Compound  Space group  Case  Theory  Remark  Formation energy E_f [eV]
ordered Hg₀.₂Zn₀.₈Te  Cm  neutral Hg-on-Te antisite (site 1 of 5), vs. pure elements, 30 atoms/cell  GGA-PBEsol  doubtful: it includes the strain energy of another functional's geometry  2.67
ilmenite-type ZnSiO₃  -  neutral Zn-on-Si antisite, vs. pure elements, 40 atoms/cell  GGA-PBE  -  7.16
ordered Ga₀.₄Al₀.₆As  P1  neutral Al-on-Ga antisite (site 1 of 2), vs. pure elements, 30 atoms/cell  SevenNet-l3i5 (machine-learned potential)  -  -0.31
Ga₂AlAs₃  Cm  neutral Cu interstitial, 24-atom supercell under -1.6% (101̄0) biaxial strain ({211} of the parent cubic lattice), pure-element chemical potentials  GGA-PBE  doubtful  1.87
AlN  -  neutral Al vacancy defect, supercell size: 36 atoms, chemical potential limit: Al-rich  LDA  doubtful: it includes the strain energy of another functional's geometry  9.94
MgCdZnO₃  P3m1  neutral O vacancy defect (next to 1 Mg and 3 Zn), vs. pure elements, 24 atoms/cell  MACE-MPA-0+D3(BJ) (machine-learned potential)  -  5.01
Hf3TiC4  R-3m  neutral B interstitial, 32-atom cell, from the pure elements  PET-OMat-S (machine-learned potential)  -  2.65
SnPb₃Se₄  Pm3̄m  neutral Sn vacancy defect, vs. pure elements, 32 atoms/cell  PET-OMAD-S (machine-learned potential)  -  1.21
Pu2C3-type La₂C₃  -  neutral La vacancy defect, supercell size: 40 atoms, chemical potential limit: La-rich  GGA-PBE  -  1.92
K₂AgBi  Cmcm  neutral Bi vacancy defect, vs. pure elements, 32 atoms/cell  GGA-PBE  doubtful: the k-mesh, or the interpolation on it, may be too coarse  2.20
ZrBr₃  P6₃/mcm  neutral Zr vacancy defect, supercell size: 24 atoms, chemical potential limit: Zr-rich  r²SCAN  doubtful: it includes the strain energy of another functional's geometry  1.51
Zn₃CdSn₂O₈  Pm  neutral O interstitial, vs. pure elements, 28 atoms/cell  r²SCAN  -  1.51
kyanite (Al₂SiO₅)  -  neutral Al-on-Si antisite (site 1 of 2), vs. pure elements, 32 atoms/cell  GGA-PBEsol  -  2.43
W₂MoSi₆  C222  neutral H interstitial, vs. pure elements, 36 atoms/cell  r²SCAN  -  2.37
Ba2NbTiO6  P4/mmm  neutral Ba vacancy, 30-atom cell, from the pure elements  GGA-PBEsol  -  4.00
rock-salt SnP  -  neutral P vacancy defect, supercell size: 32 atoms, chemical potential limit: P-rich  PET-MAD-S 1.6 (machine-learned potential)  -  1.07